DFT results

HgCu2Br4 (I-42m) was studied in GFN1-xTB (tight binding) (remark: without LO-TO splitting), where its maximum zone-center phonon frequency (no LO-TO splitting) equals 182 cm⁻¹.
Pb2ZnF6 (I4/mmm) (at 7.5 GPa) was studied in optB88-vdW, where its computed electronic band gap equals 4.3 eV.